tetragonal Al1 Ni5 P1 in P4/mmm, tetragonal / r2SCAN / formation energy from the elements: -0.54 eV atom⁻¹
tetragonal C2 Ca1 Cr1 Fe1 in I-4m2, tetragonal / r2SCAN / formation energy from the elements: -0.01 eV atom⁻¹
orthorhombic Ge1 Te3 Zr1 in Pnma, orthorhombic / r2SCAN+rVV10 / DOS effective mass m_d* of the conduction band: 1.9 m0 / conduction band effective density of states N_c at room temperature: 6.6e+19 per cm³ / energy offset of the second conduction band from the first: 0.00 eV / effective mass (holes): 0.74 m0 / valence band DOS mass: 1.3 m0 / valence-band effective DOS at room temperature: 3.6e+19 per cm³
monoclinic C3 Hf4 P3 Ti2 in C2/c, monoclinic / r2SCAN / minimum Ti–C interatomic distance: 2.24 Å / minimum Hf–C interatomic distance: 2.30 Å / minimum Ti–P interatomic distance: 2.54 Å
tetragonal Nb1 Rh5 Ti4 in P4/mmm, tetragonal / r2SCAN / Ti 3d orbital occupancy per atom: 2.8 / occupied Ti 3d band centre relative to E_F: -2.71 eV / Nb 4d orbital occupancy per atom: 4.1 / occupied Nb 4d band centre relative to E_F: -2.31 eV / Rh 4d orbital occupancy per atom: 8.3 / occupied Rh 4d band centre relative to E_F: -3.44 eV
monoclinic C13H14ClNO2S2 in P21, monoclinic / r2SCAN+rVV10 / effective mass of holes in the a direction: 6.8 m0 / hole effective mass along the b axis: 11 m0
tetragonal In3 Ir1 in P42/mnm, tetragonal / r2SCAN / bulk modulus: 96 GPa
monoclinic Au2 Cu1 Mg8 in C2/m, monoclinic / r2SCAN / formation energy from the elements: -0.29 eV atom⁻¹
monoclinic Cr1 Mn2 Se6 Tl3 in C2/m, monoclinic / r2SCAN / Bader volume averaged over Tl sites: 28.0 Å^3 / Bader volume averaged over Mn sites: 11.8 Å^3 / Bader volume averaged over Cr sites: 11.2 Å^3 / Bader volume averaged over Se sites: 27.7 Å^3
tetragonal Ag2 Au1 Bi1 in P4/mmm, tetragonal / r2SCAN / average volume per atom: 20.4 Å3/atom
Ca3Y in R-3m / r2SCAN / PDOS(E_F) of calcium 3d orbitals per eV per atom of Ca: 0.58 / PDOS(E_F) of yttrium 4d orbitals per eV per atom of Y: 1.32
trigonal Ag2 Au4 Ba3 Mg2 in P-3m1, trigonal / r2SCAN / average volume per atom: 28.8 Å3/atom